DFT results

[MACE-MPA-0 (machine-learned potential)] pyrite-type platinum dioxide, -2.4% equibiaxial strain in (111): E(ε) − E(0) = 15.61 meV per atom, mean in-plane stress σ_∥ (positive = tensile) = -10.52 GPa
[PET-OMAD-S (machine-learned potential)] antiperovskite Sc₃InN (Pm-3m, cubic), +2.4% equibiaxial strain in (111): E(ε) − E(0) = 14.38 meV per atom, mean in-plane stress σ_∥ (positive = tensile) = 5.400 GPa
[DFT (PBEsol)] GaSbO4 (C2/m), +0.75% shear strain between [010] and [001]: E(ε) − E(0) = 0.121 meV per atom, shearing stress = 0.328 GPa
[MACE-MPA-0 (machine-learned potential)] Sn₄Se₅ (I4/m, tetragonal), +4.5% shear, axes [100] and [001]: E(ε) − E(0) = 1.927 meV per atom, shearing stress = 0.495 GPa
[MACE-MPA-0 (machine-learned potential)] FeCoNi2B4 (Pm), -3% uniaxial strain along [100]: E(ε) − E(0) = 8.523 meV per atom, uniaxial stress (+ tensile, − compressive) = -11.93 GPa
[vdW-DF3-opt1] chalcopyrite AGSe, +1.12% shear, axes [001] and [110]: E(ε) − E(0) = 0.174 meV per atom, shearing stress = 0.209 GPa
[DFT (PBEsol)] X2-scandium oxyorthosilicate, +0.75% equibiaxial strain in (001): E(ε) − E(0) = 0.957 meV per atom, mean in-plane stress σ_∥ (positive = tensile) = 1.821 GPa
[EAM (force field)] C14 TaCo₂ (P6₃/mmc, hexagonal), under biaxial strain of +1% in the (0001) plane, other dimensions fixed: E(ε) − E(0) = 3.429 meV per atom, mean in-plane stress σ_∥ (positive = tensile) = 4.114 GPa
[PET-OMat-S (machine-learned potential)] SnGe₄Si₇ (P3m1, trigonal), +3% equibiaxial strain in (0001): E(ε) − E(0) = 19.13 meV per atom, mean in-plane stress σ_∥ (positive = tensile) = 4.258 GPa
[DFT (PBEsol)] ordered Cd₀.₂₅Hg₀.₂₅Zn₀.₅S (I-42m, tetragonal), -2% axial strain in the [001] direction: E(ε) − E(0) = 1.131 meV per atom, uniaxial stress (+ tensile, − compressive) = -0.776 GPa
[rev-vdW-DF2] ZrTiSnS6 (R3), -1% biaxial strain in the (0001) plane: E(ε) − E(0) = 2.256 meV per atom, mean in-plane stress σ_∥ (positive = tensile) = -1.557 GPa
[DFT (r2SCAN)] BaCuO₂ (barium cuprate) (Cmmm, orthorhombic), +1.6% strain along the [010] axis, no transverse cell relaxation: E(ε) − E(0) = 3.033 meV per atom, uniaxial stress (+ tensile, − compressive) = 3.905 GPa
[PET-OMat-S (machine-learned potential)] Ba₂SrI₆ (P-62m, hexagonal), +1.6% axial strain in the [11-20] direction: E(ε) − E(0) = 0.551 meV per atom, uniaxial stress (+ tensile, − compressive) = 0.257 GPa
[r2SCAN+D3(BJ)-ATM] ordered Ba₀.₂₅Sr₀.₇₅PtTe (C2/m, monoclinic), +0.5% axial strain in the [010] direction: E(ε) − E(0) = 0.157 meV per atom, uniaxial stress (+ tensile, − compressive) = 0.413 GPa
[DFT (PBEsol)] Fe₅Ga₂Si (I4/mmm, tetragonal), +0.75% equibiaxial strain in (001): E(ε) − E(0) = 1.236 meV per atom, mean in-plane stress σ_∥ (positive = tensile) = 2.613 GPa
[MACE-MPA-0 (machine-learned potential)] Cs₃MoO₃H₃ (R3, rhombohedral), +1% axial strain in the [1-100] direction: E(ε) − E(0) = 0.218 meV per atom, uniaxial stress (+ tensile, − compressive) = 0.325 GPa
[MACE-MPA-0 (machine-learned potential)] PuB₁₂ (plutonium dodecaboride) (Fm-3m, cubic), +1% axial strain in the [001] direction: E(ε) − E(0) = 0.542 meV per atom, uniaxial stress (+ tensile, − compressive) = 2.228 GPa
[PET-OMat-S (machine-learned potential)] RhN₂ (rhodium pernitride) (Pnnm, orthorhombic), +1.6% axial strain in the [010] direction: E(ε) − E(0) = 4.111 meV per atom, uniaxial stress (+ tensile, − compressive) = 8.475 GPa
[DFT (PBEsol)] B4P3As (P3m1), +3.6% shear strain between [11-20] and [1-100]: E(ε) − E(0) = 7.977 meV per atom, shearing stress = 5.888 GPa
[DFT (r2SCAN)] Ba4Ta2O9 (P63/m), -1.2% uniaxial strain along [1-100]: E(ε) − E(0) = 0.877 meV per atom, uniaxial stress (+ tensile, − compressive) = -1.194 GPa
[DFT (r2SCAN)] BaOsGeO₆ (P312, trigonal), +3.6% shear, axes [1-100] and [11-20]: E(ε) − E(0) = 3.236 meV per atom, shearing stress = 2.020 GPa
[rev-vdW-DF2] GeAs₂Te₄ (R-3m, rhombohedral), +1% equibiaxial strain in (0001): E(ε) − E(0) = 1.394 meV per atom, mean in-plane stress σ_∥ (positive = tensile) = 0.800 GPa
[MACE-MPA-0 (machine-learned potential)] GeCu2O4 (C2/c), -0.5% biaxial strain in the (110) plane (remark: doubtful: it relaxed to a cell whose proportions differ from the given one's by over 8%): E(ε) − E(0) = 0.208 meV per atom, mean in-plane stress σ_∥ (positive = tensile) = -0.553 GPa
[SevenNet-l3i5 (machine-learned potential)] ordered Hf₀.₂₅Zr₀.₂₅Ti₀.₅O₂ (Cm, monoclinic), under biaxial strain of -2.4% in the (001) plane, other dimensions fixed: E(ε) − E(0) = 16.17 meV per atom, mean in-plane stress σ_∥ (positive = tensile) = -8.608 GPa
[CHGNet 0.3.0 (machine-learned potential)] Ruddlesden–Popper Sr₄Cr₃O₁₀, -1.6% equibiaxial strain in (001) (remark: not the ground state): E(ε) − E(0) = 1.450 meV per atom, mean in-plane stress σ_∥ (positive = tensile) = -0.971 GPa
[DFT (PBEsol)] ordered Pb₃Cd₂Se₂Te₀.₅S₂.₅ (Pm, monoclinic), -4.5% strain along the [100] axis, no transverse cell relaxation (remark: doubtful: two programs disagree under PBEsol): E(ε) − E(0) = 16.88 meV per atom
[PET-OMAD-S (machine-learned potential)] AgCu (P4/mmm, tetragonal), +2% axial strain in the [100] direction: E(ε) − E(0) = 0.885 meV per atom, uniaxial stress (+ tensile, − compressive) = 0.812 GPa
[DFT (PBEsol)] high-temperature hexagonal barium aluminate, +2.4% axial strain in the [0001] direction: E(ε) − E(0) = 4.804 meV per atom, uniaxial stress (+ tensile, − compressive) = 4.504 GPa
[PET-OMat-S (machine-learned potential)] Cu3SbTe4 (I-42m), +3% biaxial strain in the (001) plane, other dimensions held: E(ε) − E(0) = 16.16 meV per atom, mean in-plane stress σ_∥ (positive = tensile) = 2.793 GPa
[PBEsol+D3(BJ)] CdHg3S4 (R3m), +1.6% uniaxial strain along [1-100]: E(ε) − E(0) = 0.662 meV per atom, uniaxial stress (+ tensile, − compressive) = 0.564 GPa
[PET-MAD-S 1.6 (machine-learned potential)] CrB-type yttrium monosilicide (Cmcm, orthorhombic), +2.25% shear, axes [001] and [010]: E(ε) − E(0) = 1.659 meV per atom, shearing stress = 1.102 GPa
[MACE-MPA-0 (machine-learned potential)] PbO₂ (lead dioxide) (Pnma, orthorhombic), -0.75% equibiaxial strain in (010): E(ε) − E(0) = 0.777 meV per atom, mean in-plane stress σ_∥ (positive = tensile) = -1.206 GPa